Compound	Case	Method	Remark	Optical permittivity perpendicular to c	Optical permittivity along c
wurtzite GaN with 8.33% Be and 8.33% Ge on the cation sublattice	stress-free, one quasi-random Ga40Be4Ge4N48 cell	GGA-PBEsol	the same calculation in r2SCAN+rVV10 missed its lab check	5.82	6.05
wurtzite AlN with La on 16.7% of the cation sites	stress-free, one quasi-random Al40La8N48 cell	r²SCAN+rVV10	this method missed its lab check	5.13	5.25